Calculated properties

With DFT-r2SCAN, we obtain for the (110) surface of TiTa2Te4 (C2/m) (3.5 Å film) a density of states within about 0.2 eV of the Fermi level of 0.398 states/eV per atom, a spin polarisation near the Fermi level of 88.43 % and a largest spin moment on one atom of 1.557 μB.
With DFT-PBEsol, we obtain for La₂AgCu(110) surface (P4/mmm) (13.1 Å slab) a density of states within about 0.2 eV of the Fermi level of 1.075 states/eV per atom.
With HISS, we obtain for PtAs (P63/mmc) a density of states within about 0.2 eV of the Fermi level of 0.408 states/eV per atom and a mean Fermi velocity of 7.636 10⁵ m/s.
Calculations on AgInBi(100) surface (Immm) (6.2 Å slab) with HSE03 (remark: doubtful) yield a density of states within about 0.2 eV of the Fermi level of 0.296 states/eV per atom.